DFT results

Compound  System  Theory  Remark  Result
bare monoclinic WO3(001)  reaction SiMe3(NMe2) → SiMe3* + NMe2* (dissociative adsorption), 1.08 nm² supercell  r2SCAN+rVV10  a structure isn't fully relaxed  length of the newly formed Si-O bond in the product 1.69 Å; length of the newly formed N-W bond in the product 2.03 Å
hydroxylated α-Al2O3(0001), with 15.3 bridging OH per nm²  reaction O-H* + O-Si(OEt)3* → (O)2Si(OEt)2* + EtOH (later ligand exchange; following O-H* + Si(OEt)4 → O-Si(OEt)3* + EtOH; the grafted Si is bonded to one O of the surface), 1.37 nm² cell  r2SCAN+rVV10  -  length of the newly formed Si-O bond in the product 1.60 Å
methylated a-SiO2 representing SiOCH, with surface densities of 2.8 nm⁻² for Si-CH3 and 1.4 nm⁻² for OH  reaction O-H* + SiMe2Cl2 → O-SiMe2Cl* + HCl (SiMe2Cl2 = dichlorodimethylsilane), surface cell area 1.45 nm²  r2SCAN+rVV10  one patch of a glass that a learned potential made; the slab may have a lower form  Si–O bond length of the newly formed bond in the product 1.63 Å
Si(100)-(2×1):H with one H on each dimer atom  etch step (*Ge)(*Si)(*SiH)SiH + H2O2(g) → (*Si)(*SiH)SiH(OH) + *Ge(OH) (H2O2 breaking the Si-Ge back bond; Ge in place of one of the site's Si neighbours), 1.18 nm² supercell  r2SCAN+rVV10  -  new Si–O bond length in the product 1.68 Å; new Ge–O bond length in the product 1.90 Å
hydroxylated m-ZrO2(-111) (4.5 bridging OH nm⁻²)  reaction O-H* + SiMe3(NMe2) → O-SiMe3* + HNMe2 (first ligand exchange), 1.33 nm² supercell  r2SCAN+rVV10  -  length of the newly formed Si-O bond in the product 1.65 Å
β-Si3N4(0001) with 6.0 × 10¹⁴ NH2/cm² and 6.0 × 10¹⁴ NH/cm²  etch step (*N)2(*NH)SiF + H2O(g) → (*N)2SiF(OH)···*NH2 (H2O adding across the Si-N back bond (to *NH); biaxially strained by +4%), cell area 1.62 nm²  r2SCAN+rVV10  -  new Si-O bond length in the product 1.73 Å; new N-H bond length in the product 1.02 Å
4H-SiC(0001), with one H on each top Si atom  etch step (*C)3SiH + H2O(g) → (*C)2SiH(OH) + *CH (H2O breaking the Si-C back bond), 0.98 nm² cell  r2SCAN+rVV10  on the hexagonally stacked one of this polytype's two terraces  new Si-O bond length in the product 1.66 Å; new C-H bond length in the product 1.08 Å
hydroxylated monoclinic HfO2(-111), with 2.3 terminal OH and 2.3 bridging OH per nm²  reaction O-H* + SiMe3Cl → O-SiMe3* + HCl (first ligand exchange), 1.31 nm² cell  r2SCAN+rVV10  -  length of the newly formed Si-O bond in the product 1.63 Å
hydroxylated wurtzite ZnO(0001) (5.6 bridging OH nm⁻²)  reaction O-H* + SiH3(NiPr2) → O-SiH3* + HNiPr2 (first ligand exchange), 1.08 nm² supercell  r2SCAN+rVV10  the polar slab has an unscreened field  length of the newly formed Si-O bond in the product 1.61 Å
hydroxylated rutile SnO2(110) with 4.7 terminal OH and 4.7 μ-OH per nm²  reaction O-H* + SiMe3(NMe2) → O-SiMe3* + HNMe2 (first ligand exchange), 1.29 nm² supercell  r2SCAN+rVV10  sensitive to the slab's thickness  length of the newly formed Si-O bond in the product 1.66 Å
amorphous MoO3 surface bearing 4.1 OH groups per square nanometer, a model of the native oxide on Mo metal  reaction O-H* + SiMe2(NMe2)2 → O-SiMe2(NMe2)* + HNMe2 (SiMe2(NMe2)2 = bis(dimethylamino)dimethylsilane), surface cell area 1.46 nm²  r2SCAN+rVV10  one patch of a glass that a learned potential made  Si–O bond length of the newly formed bond in the product 1.73 Å
Si0.5Ge0.5(100) fully covered by OH–Si–Ge–H dimers, with the adsorbates on alternating sides of the row  etch step (*Ge)(*GeH)(*Si)Si(OH) + H2O(g) + H2O(g) → (*GeH)(*Si)Si(OH)2 + *GeH + H2O(g) (H2O breaking the Si-Ge back bond, with a second H2O as the proton's relay), Si site with initial bond lengths Si–O 1.66 Å, Si–Si 2.36 Å, Si–Ge 2.39 and 2.47 Å, cleavage of the 2.39 Å bond, 1.22 nm² surface cell  r2SCAN+rVV10  one random arrangement of the alloy  new Si-O bond length in the product 1.65 Å; new Ge-H bond length in the product 1.53 Å
amorphous Si2N2O with 1.7 NH2, 3.4 OH and 3.4 NH per nm²  reaction O-H* + Si2H6 → O-SiH2(SiH3)* + H2, 1.18 nm² cell  r2SCAN+rVV10  its edge-sharing tetrahedra may be unusually reactive; one patch of a glass that a learned potential made; the slab has a lower form  Si–O bond length of the newly formed bond in the product 1.64 Å
non-crystalline InGaZnO4 with an adsorbate-free surface  reaction SiH2Cl2 → SiH2Cl* + Cl* (dissociative adsorption), cell area 1.16 nm²  r2SCAN+rVV10  one patch of a glass that a learned potential made  new Si-O bond length in the product 1.60 Å; new Cl-Ga bond length in the product 2.14 Å